DFT results

tetragonal PtAu5Ag4(110) surface (space group No. 123), 8.1 Å thin film
functional: LDA
WF: 5.1 eV

ScNi2B2C (space group I4/mmm), (100) surface, 5.0 Å film
functional: LDA
WF: 4.4 eV

SrLaGa2 (space group P21/m), (010) surface, 10.8 Å film
functional: r2SCAN+SOC
WF: 2.9 eV

monoclinic Ta3NbC(110) surface (space group No. 12), 12.5 Å thin film
functional: HSE06
WF: 3.5 eV